DFT results

## 4H-CSi, Mg-for-Si substitution paired with an Al-for-Si substitution (Mg(Si)–Al(Si)), 4H polytype, charge -1, spin 1, on the hexagonal site of Si and the quasi-cubic site of Si, about Cs symmetry, nucleus: C with 2 Si at 1.82 to 1.83 Å, 1 Al at 1.96 Å and 1 Mg at 2.13 Å, with the most spin
r2SCAN on HSE06 geometries results
remark: in a test radical the isotropic part was over 25% off the all-electron value
isotropic ¹³C hyperfine coupling constant: 41.0 MHz
b(¹³C) (where A∥ = a + 2b): 25.9 MHz

## diamond (C), substitutional Be dopant paired with a substitutional Be dopant (Be(C)–Be(C)), charge 0, spin 1, about C3v symmetry, nucleus: C with 3 C at 1.50 to 1.57 Å and 1 Be at 1.60 Å, 2.99 Å from the atom with the most spin, mean of 3 alike
r2SCAN on HSE06 geometries results
remark: in a test radical the isotropic part was over 25% off the all-electron value
isotropic ¹³C hyperfine coupling constant: 11.9 MHz
b(¹³C) (where A∥ = a + 2b): 4.98 MHz